According to r2SCAN, C incorporated on the Al sublattice complexed with C incorporated on the O sublattice in α-aluminum oxide (charge 0, C1 symmetry, local vibrational mode: the 3rd highest of 3) (remark: its lab check passed, but had no case like this) has a harmonic vibrational frequency shift on substituting ¹³C for both ¹²C atoms of the defect of -15.4 cm-1.

According to r2SCAN, a Zn atom (bonded to 3 O; 3.58 Å from the defect) at an O vacancy (charge 0; the missing O was bonded to 2 Ga and 1 Zn; nearest metals Ga at 1.5 Å, Ga at 1.7 Å, Zn at 2.0 Å, Zn at 3.5 Å and Ga at 3.6 Å) in amorphous indium gallium zinc oxide with an atomic ratio of In:Ga:Zn = 1:1:2 (remark: such values missed their lab check; a learned potential made the glass) has a ⁶⁷Zn quadrupolar coupling constant C_Q of 53.7 MHz and an electric-field-gradient (EFG) asymmetry η of 0.21.

According to RPBE, H in an interstitial position complexed with a Ti-site vacancy in titanium disilicide (TiSi2) (space group Fddd, #70) (cell axes in order of increasing length a, b, c) (remark: not checked against measurements) has a ΔEf relative to the most stable H site (Ti-rich limit set by E_f = 0 for a native defect) of 3.55 eV, a ΔEf relative to the most stable H site (Si-rich limit set by E_f = 0 for a native defect) of 0.18 eV and a formation energy above that of the most favorable H site, for chemical potentials at the middle of their allowed range of 1.87 eV.

According to HSE06, C incorporated on the P sublattice complexed with a P-site vacancy in indium(III) phosphide (InP) (lowest-energy configuration for each charge state) has a minimum principal component of the elastic dipole tensor, charge state +2, Fermi level at the valence band maximum (positive for expansion) of 0.4 eV, an intermediate principal value of the elastic dipole tensor (positive = expansive) for charge state +2, Fermi level at the VBM of 0.5 eV and a highest elastic dipole principal value for the defect with charge +2, Fermi level at the top of the valence band (expansion positive) of 3.1 eV.

At the HSE06-D3//r²SCAN+rVV10 level, HCOOH on fluorinated β-phase Ga2O3(010) with terminal and bridging F densities of 2.9 and 8.7 nm⁻² (molecular adsorption, coverage 0.73 nm⁻²) (remark: not checked against measurements; the surface is metastable, as it has a lower form) shows an E_slab+ads − E_slab − E_ads,free of -1.51 eV.

According to HSE06 on r²SCAN geometries, an O atom (bonded to 1 In and 2 Ga; to 3 Ga without the defect; 1.45 Å from the defect) at an O vacancy (charge +2; the missing O was bonded to 1 In and 2 Ga; nearest metals In at 1.9 Å, Ga at 2.5 Å, Ga at 2.6 Å, Ga at 3.0 Å and Ga at 3.3 Å) in amorphous indium gallium zinc oxide with an atomic ratio of In:Ga:Zn = 2:3:1 (remark: such values missed their lab check; a learned potential made the glass) has a C_Q(¹⁷O) of 5.21 MHz.

At the PBEsol ΔSCF on r²SCAN+rVV10 geometries level, an N atom (bonded to 2 C and Ta, and to Si of the surface; N-C 1.48 Å, N-Ta 2.47 Å, N-surface Si 1.89 Å) of intact adsorbed Ta(NMe2)5 on bare Si(100), with buckled dimers (p(2×2)) (coverage 0.85 per nm²) (remark: not checked against measurements; partly dissociated, with a bond stretched by over 18%; at best metastable, as a reacted form is lower) shows a core-level N 1s binding-energy shift relative to N bonded to 2 C and Ta in gaseous Ta(NMe2)5, a mean over 5 such atoms of 1.64 eV.

According to r²SCAN molecular dynamics, the recoil ejection of Br from the surface of p(2×2)-reconstructed Ge(100) slab (initially adsorbate-free, tilted dimers) with Br added at a surface density of 1.6 nm⁻² (outward normal impulse on an outermost bromine atom bound to 1 surface germanium atom, 1.28 nm² simulation cell at 0 K) (remark: this method missed its lab check on differences between elements' cohesive energies) has an energy threshold for recoil-induced ejection (E_thr) of 3.77 eV and a threshold recoil energy as a multiple of the removal energy without relaxation of 1.15.

According to CCSD(T) with measured sublimation enthalpies and rev-vdW-DF2's formation energy of the solid, the reaction 3 Al(C2H5)3(g) + RhF6(g) → RhAl(s) + 2 AlF3(g) + 9 C2H4(g) + 9/2 H2(g) has a ΔH_298K for the reaction of -13.88 eV.

At the LC-ωPBE-D3(BJ)/SMD//B3LYP-D4 level, the aqueous oxidation of the Si-Si bond of SiH2(SiH3)-SiH3 (a cluster model of silicon) by H2O2 with HCl (3 further explicit waters, etchant at 1 mol/L, its parts already together, one-step oxidation) (remark: this method missed its lab check) shows a log10 of the pseudo-first-order Eyring rate constant per bond in s⁻¹ at 25 °C and 1 mol/L preassociated etchant of -13.5.

At the PBEsol on HSE06 geometries level, Mg incorporated on the In sublattice complexed with Zn incorporated on the In sublattice in bixbyite indium(III) oxide (space group Ia-3, #206) (charge -1, spin 1/2, on the In site with 6 O at a mean 2.18 Å and the In site with 6 O at a mean 2.19 Å, about C1 symmetry, nucleus: In with 6 O at 2.15 to 2.20 Å, 2.17 Å from the atom with the most spin) (remark: this charge is never the stable one; the isotropic part lacks core polarization) shows an A_iso(¹¹⁵In) of -118 MHz and an axial hyperfine parameter b for indium-115 (with A∥ = a + 2b) of -2.47 MHz.

According to optB88-vdW//rev-vdW-DF2, the decomposition of surface-bound SiH3F to surface-bound SiH3 and fluorine adatom on Ir(100) (remark: the same calculation in rev-vdW-DF2 missed its lab check; it probably has a faster way to split; only an estimate, as no saddle converged; a reactant or product has no intact minimum) has a TS energy vs. gas-phase reactant of -0.22 eV.

At the HSE06 ΔSCF on r²SCAN+rVV10 geometries level, a Cl atom (bonded to Hf) of intact adsorbed HfCl4 on clean anatase TiO2(101) (at a coverage of 0.86/nm²) (remark: its lab check passed, but had no case like this) shows an EB(Cl 2p3/2) (adsorbate-free surface E_vac = 0, calibrated to one experimental line) of 203.48 eV.

At the PBEsol ΔSCF on r²SCAN+rVV10 geometries level, a surface Zr atom (bonded to 6 O, and to O and C of the adsorbate; 0.9 Å below the adsorbate-free surface's top heavy atom) beside intact adsorbed CO2 on bare monoclinic ZrO2(-111) (coverage 0.75 per nm²) (remark: its lab check passed, but had no case like this; its calibration, in a metal, may not carry over; less sure for a transition metal in a compound) shows an EB(Zr 3d5/2) (adsorbate-free surface E_vac = 0, calibrated to one experimental line) of 186.65 eV.

According to HSE06, Si incorporated on the In sublattice in ordered In0.25Al0.75P (space group P-43m, #215) (chemically ordered alloy) (remark: this method missed its lab check) has a highest stable charge state of 1 e and a lowest thermodynamically stable charge state of 0.00 e.

At the r²SCAN on HSE06 geometries level, Mn incorporated on the Si sublattice in β-silicon carbide (3C structure, spin-3/2 center with net charge 0 and roughly Cs symmetry) shows a total spin-up minus spin-down population of the C atoms of -0.24 electrons, a total spin-up minus spin-down population of the Mn atoms of 3.01 electrons and a total spin-up minus spin-down population of the Si atoms of 0.23 electrons.

At the HSE06 level, a gallium vacancy near the interface of HfO2 with the (0001) surface of GaN (depth 4.2 Å in GaN, interface 2 = N-polar (000-1) GaN meeting HfO2, 4 N nearest neighbours) (remark: one site in one model; a metastable level; this method missed its lab check) shows a defect transition level (0/-1) above EV of GaN of 1.32 eV, a depth of the (0/-1) level below the GaN conduction band minimum of 1.89 eV, an Et − Ev (0/-1), a-HfO2 of 1.96 eV and a (0/-1) charge transition level below the CBM of amorphous HfO2 of 3.60 eV.

At the r²SCAN+rVV10 level, the band of the O-H stretch of weakly hydrogen-bonded OH bonded to Si (one mode per cell) at the reacting site after the step O-HfI3* + H → O-HfI2* + HI (earlier: HfI4 binds at O-H and loses I as HI) on Q³ α-cristobalite SiO2(101) surface (4.9 SiOH nm⁻²) (computational cell 1.6 nm² in area) (remark: such values missed their lab check in r2SCAN+rVV10; the product may have lower forms; rough for a hydrogen-bonded group) shows a Morse-corrected vibrational frequency of 3321 cm-1.

At the PBEsol on r²SCAN geometries level, an O vacancy (4.4 Å into the monoclinic HfO2(010) from the electrode's outer plane; nearest its centre are Hf at 2.0 Å, Hf at 2.0 Å and Hf at 2.1 Å) in a stack of TiN(001)/HfO2(010)/TiN(001) heterostructure with HfO2 in the monoclinic phase (remark: atoms' shifts narrowly missed their lab check; one small model of the interface; the stack has a lower, rebuilt form) shows an initial-state Hf 4f BE shift due to the defect for the atom with the lower of 2 distinct values 2.0 Å from its center of -0.16 eV, an initial-state Hf 4f BE shift due to the defect for the atom with the higher of 2 distinct values 2.0 Å from its center of -0.03 eV, an initial-state Hf 4f BE with the defect minus that without it, for one atom 2.1 Å from the defect center of -0.25 eV, an initial-state O 1s BE with the defect minus that without it, for one atom 2.4 Å from the defect center of 0.39 eV, an initial-state Hf 4f BE with the defect minus that without it, for one atom 2.5 Å from the defect center of -0.30 eV and an initial-state O 1s BE with the defect minus that without it, for one atom 2.5 Å from the defect center of 0.08 eV.

According to RPBE//rev-vdW-DF2, the reaction Co(iPr-dad)2* → Co(CH3CH(CH3)NCHCNCH(CH3)CH3)(iPr-dad)* + H* on Co/Si-terminated CoSi(100) precovered with 2.6 CH3 per nm² (1.56 nm² cell, iPr-dad: 1,4-diisopropyl-1,4-diazabutadiene) (remark: the program warned about an electronic state; the reactant is unbound in this method, so this means little) has an activation energy (Ea) relative to the adsorbed reactant state of 0.57 eV.

According to r2SCAN, an O atom (bonded to 1 In, 1 Ga and 1 Zn; to 2 In, 1 Ga and 1 Zn without the defect; 3.05 Å from the defect) at an O vacancy (charge 0; the missing O was bonded to 2 In and 1 Ga; nearest metals In at 1.4 Å, Ga at 1.8 Å, In at 2.9 Å, In at 3.3 Å and Zn at 3.5 Å) in amorphous In-Ga-Zn oxide (In:Ga:Zn = 3:1:1) (remark: not checked against measurements; a learned potential made the glass; includes a lasting rearrangement of the glass; with the core hole its sign may differ) has an O 1s binding energy shift without final-state effects, relative to the O average in the defect-free film of -0.04 eV and an O 1s binding energy shift without final-state effects, relative to the same atom in the absence of the defect of -0.55 eV.

According to r²SCAN+rVV10, the reaction GaCl3(g) → GaCl2* + Cl* (dissociative adsorption) at the two atoms of one dimer (bare As and bare As) on clean InAs(001)-β2(2×4) (the dimer is a top one, 2.96 nm² cell) (remark: not checked against measurements) has an adsorption energy of the reactant before it reacts (negative values mean binding) of -1.76 eV, an overall reaction energy, from the separated reactants to the product of 0.29 eV and a ΔE_rxn from the separated reactants to the product, at the most favourable site found of -0.67 eV.

According to rev-vdW-DF2 with HSE06 band edges, Al in an interstitial position in ordered GeSe0.25S0.75 (space group P-1, #2) (ordered alloy, elemental reference states for all atomic chemical potentials) (remark: a lower state may be missing; not checked against measurements) has a defect formation energy with EF halfway between the VBM and CBM of 0.71 eV and a favored charge state for the Fermi level at the gap center of 1 e.

At the LAK on r²SCAN geometries level, an In atom (bonded to 6 O; 3.64 Å from the defect) at interstitial H (charge -1; as H on metal; nearest metals Zn at 1.7 Å, In at 2.0 Å, Zn at 2.5 Å, In at 3.1 Å and In at 3.3 Å) in In-Zn-O in the amorphous phase (In:Zn at. ratio 2:1) (remark: such values missed their lab check, which had only other elements; a learned potential made the glass; usually not the lowest form at this charge; includes a lasting rearrangement of the glass) shows a quadrupole coupling constant C_Q of ¹¹⁵In of -258 MHz.